DFT results

When C2InKO6 [#148] (under biaxial strain of +0.8% in the (0001) plane) is calculated with HISS, the theoretical VBM–CBM gap is 6.59 eV.
When AgHgSr2 [#38] is calculated with PET-OMAD-S (machine-learned potential), the lowest optical phonon frequency at Γ (imaginary shown as negative) is 64.02 cm^-1.